First-principles data

[HSE06 hybrid DFT] MnSe2 [Pnnm]: calculated energy band gap = 0.45 eV
[r2SCAN meta-GGA] LiV3O4 [P-1]: D_calc = 5.02 g cm⁻³, E_coh per atom = 5.78 eV per atom